Calculated properties

Crystal, Theory, log10 threshold voltage drift (mV)
"lone Sn in HfO2, 2 nm on 1.6 nm of SiO2 with a dipole of +0.3 V", HSE06 trap levels in multiphonon rate equations with Poisson's equation, -0.677